Computed values

T-phase (P42/nmc) HfO$_2$ (101) film with 6 layers of metal ions and vacuum on both sides, indexed on a 3.6 × 3.6 × 5.2 Å cell, with 2 H2O taken up on each face, doped with 2 Gd for Hf and 1 O vacancy per 45 Å² cell, dopants in the second cation layer at the face with the lower vacuum level before doping
functional: PBEsol on r2SCAN+rVV10 geometries
remark: not checked against measurements
E$_{sol}$ (from bixbyite Gd$_2$O$_3$, releasing m-HfO$_2$): -0.433 eV per Gd